{"formula": "D1a Ni4Mo", "xc": "PET-OMat-S (machine-learned potential)", "formation energy [eV/atom]": -0.10}
{"formula": "CBiO3", "sg": "#166", "xc": "MS-B86bl", "remark": "doubtful: it includes the strain energy of another functional's geometry", "formation energy [eV/atom]": -1.07}
{"formula": "CaYSbS", "sg": "R3m", "xc": "r2SCAN meta-GGA", "formation energy [eV/atom]": -1.80}
{"formula": "KHF2", "sg": "#166", "xc": "DFT-LDA", "remark": "doubtful: it includes the strain energy of another functional's geometry", "formation energy [eV/atom]": -2.48, "experiment": "KHF2 (α, I4/mcm): formation enthalpy = -221.72 kcal/mol, or -2.4037 eV/atom (298 K)"}